DFT results

crystal  system  functional  shortest bond from adsorbate C to surface Ir [Å]  C-C bond length within the adsorbate [Å]  C-H bond length within the adsorbate [Å]
CHC on Ir(111) with 3.9 preadsorbed I atoms per nm²  1.03 nm² cell  rev-vdW-DF2  1.90  1.37  1.09